First-principles data

atomic I adsorbed on Al-terminated RuAl(100) precovered with 20.5 O per nm², 1.07 nm² cell by rev-vdW-DF2 (remark: the surface itself rearranges; the layer rearranges into a lower form than its reference; may include a further rebuilding of the surface) -> shortest bond from adsorbate I to surface Al 2.61 Å
AlI<sub>4</sub> on the Al-terminated (110) surface of Al<sub>3</sub>Ti by rev-vdW-DF2 (remark: a pose with a barely broken bond is lower; some starts fell apart, so it may be short-lived) -> shortest bond from adsorbate I to surface Al 2.89 Å, longest Al-I bond length within the adsorbate 2.63 Å
I2 adsorbed on Al-terminated γ-TiAl(110) by rev-vdW-DF2 -> shortest bond from adsorbate I to surface Al 2.77 Å, I-I bond length within the adsorbate 3.06 Å